DFT results

WPd2 (Immm) by DFT-r2SCAN -> W 5d orbital occupancy per atom 4.8, band center ε_5d − EF of occupied W states -3.01 eV, Pd 4d orbital occupancy per atom 9.1, band center ε_4d − EF of occupied Pd states -3.83 eV
ZrPt5Al (P4/mmm) by DFT-r2SCAN -> Zr 4d orbital occupancy per atom 2.9, band center ε_4d − EF of occupied Zr states -3.46 eV, Pt 5d orbital occupancy per atom 9.0, band center ε_5d − EF of occupied Pt states -3.31 eV, Al 3p orbital occupancy per atom 2.3, band center ε_3p − EF of occupied Al states -3.89 eV
C15 GdIr2 by DFT-r2SCAN -> Gd 5d orbital occupancy per atom 2.2, band center ε_5d − EF of occupied Gd states -3.03 eV, Gd 4f orbital occupancy per atom 7.1, band center ε_4f − EF of occupied Gd states -4.97 eV, Ir 5d orbital occupancy per atom 7.9, band center ε_5d − EF of occupied Ir states -2.98 eV
AuSbTe (P3m1) by r2SCAN+rVV10 -> Te 5s orbital occupancy per atom 1.9, band center ε_5s − EF of occupied Te states -11.74 eV, Te 5p orbital occupancy per atom 4.3, band center ε_5p − EF of occupied Te states -3.48 eV
GaTi5S8 (C2/m) by DFT-r2SCAN -> Ga 4s orbital occupancy per atom 1.9, band center ε_4s − EF of occupied Ga states -5.10 eV, Ga 4p orbital occupancy per atom 0.9, Ti 3d orbital occupancy per atom 2.8, band center ε_3d − EF of occupied Ti states -3.09 eV, S 3p orbital occupancy per atom 4.6
HfTi5 (Immm) by DFT-r2SCAN -> Hf 5d orbital occupancy per atom 3.2, band center ε_5d − EF of occupied Hf states -1.76 eV, Ti 3d orbital occupancy per atom 2.9, band center ε_3d − EF of occupied Ti states -1.34 eV
Y2RuSnSi (C2/m) by DFT-r2SCAN -> Sn 5p orbital occupancy per atom 3.0, band center ε_5p − EF of occupied Sn states -2.41 eV, Si 3p orbital occupancy per atom 2.8, band center ε_3p − EF of occupied Si states -3.25 eV
Ca2YRh9 (R-3m) by DFT-r2SCAN -> Y 4d orbital occupancy per atom 1.9, band center ε_4d − EF of occupied Y states -2.47 eV, Rh 4d orbital occupancy per atom 8.3, band center ε_4d − EF of occupied Rh states -2.44 eV
A-site-ordered BaPrMn2O6 by r2SCAN+U -> Ba 5p orbital occupancy per atom 5.9, band center ε_5p − EF of occupied Ba states -11.20 eV, Pr 5d orbital occupancy per atom 1.2, band center ε_5d − EF of occupied Pr states -3.60 eV, Mn 3d orbital occupancy per atom 4.9, band center ε_3d − EF of occupied Mn states -4.35 eV
C6H4ClCu2N5 (Cc) by r2SCAN+rVV10 -> H 1s orbital occupancy per atom 0.6, occupied H 1s band centre relative to the VBM -7.10 eV, Cl 3p orbital occupancy per atom 5.7, occupied Cl 3p band centre relative to the VBM -3.48 eV
DyHg3 (P63/mmc) by DFT-r2SCAN -> Dy 5d orbital occupancy per atom 2.8, band center ε_5d − EF of occupied Dy states -2.46 eV, Hg 5d orbital occupancy per atom 9.9, band center ε_5d − EF of occupied Hg states -7.74 eV
Pt5B2 (C2/c) by DFT-r2SCAN -> Pt 5d orbital occupancy per atom 8.9, band center ε_5d − EF of occupied Pt states -3.66 eV, B 2p orbital occupancy per atom 2.5, band center ε_2p − EF of occupied B states -5.64 eV
Rh4In3Al (P4/mmm) by DFT-r2SCAN -> Al 3p orbital occupancy per atom 2.0, band center ε_3p − EF of occupied Al states -4.26 eV
Ce2O2Te (I4/mmm) by DFT-r2SCAN -> Ce 5d orbital occupancy per atom 1.4, occupied Ce 5d band centre relative to the VBM -4.91 eV, Ce 4f orbital occupancy per atom 1.2, occupied Ce 4f band centre relative to the VBM -0.69 eV, O 2p orbital occupancy per atom 4.7, occupied O 2p band centre relative to the VBM -5.00 eV
HfTi2GaC (P4/mmm) by DFT-r2SCAN -> Ga 4p orbital occupancy per atom 2.6, band center ε_4p − EF of occupied Ga states -2.55 eV, C 2p orbital occupancy per atom 3.4, band center ε_2p − EF of occupied C states -3.89 eV
Tl3AlS3 (P2_1/c) by r2SCAN+rVV10 -> Tl 6s orbital occupancy per atom 1.8, occupied Tl 6s band centre relative to the VBM -4.26 eV, Tl 6p orbital occupancy per atom 1.0, Al 3p orbital occupancy per atom 1.7, S 3p orbital occupancy per atom 4.7, occupied S 3p band centre relative to the VBM -2.13 eV
Sr2PtAgSn2 (Pmc2_1) by DFT-r2SCAN -> Pt 5d orbital occupancy per atom 9.2, band center ε_5d − EF of occupied Pt states -2.97 eV, Ag 4d orbital occupancy per atom 9.8, band center ε_4d − EF of occupied Ag states -5.08 eV, Sn 5s orbital occupancy per atom 1.6, band center ε_5s − EF of occupied Sn states -7.35 eV
CrCo3As4 (Pm) by DFT-r2SCAN -> As 4p orbital occupancy per atom 3.6, band center ε_4p − EF of occupied As states -4.28 eV
Hf2ZrP (Cmcm) by DFT-r2SCAN -> Hf 5d orbital occupancy per atom 3.1, band center ε_5d − EF of occupied Hf states -1.90 eV, Zr 4d orbital occupancy per atom 3.1, band center ε_4d − EF of occupied Zr states -1.59 eV, P 3p orbital occupancy per atom 3.7, band center ε_3p − EF of occupied P states -4.28 eV
Mg5Se4S (Immm) by DFT-r2SCAN -> Se 4p orbital occupancy per atom 5.4, occupied Se 4p band centre relative to the VBM -2.18 eV, S 3p orbital occupancy per atom 5.5, occupied S 3p band centre relative to the VBM -2.51 eV
FeCo5Ge3 (P6_3/mcm) by DFT-r2SCAN -> Fe 3d orbital occupancy per atom 6.7, band center ε_3d − EF of occupied Fe states -3.13 eV, Co 3d orbital occupancy per atom 8.0, band center ε_3d − EF of occupied Co states -2.13 eV, Ge 4s orbital occupancy per atom 1.4, band center ε_4s − EF of occupied Ge states -10.04 eV
SrPbHg2F8 (I-4m2) by DFT-r2SCAN -> F 2p orbital occupancy per atom 5.7, occupied F 2p band centre relative to the VBM -2.78 eV
La6InAl (P4/mmm) by DFT-r2SCAN -> In 5p orbital occupancy per atom 2.1, band center ε_5p − EF of occupied In states -1.21 eV, Al 3p orbital occupancy per atom 2.1, band center ε_3p − EF of occupied Al states -1.18 eV
CsNaSn2I6 (R3) by r2SCAN+rVV10 -> Cs 5p orbital occupancy per atom 6.0, occupied Cs 5p band centre relative to the VBM -8.64 eV, Sn 5s orbital occupancy per atom 1.9, occupied Sn 5s band centre relative to the VBM -6.13 eV, Sn 5p orbital occupancy per atom 1.7, I 5p orbital occupancy per atom 5.4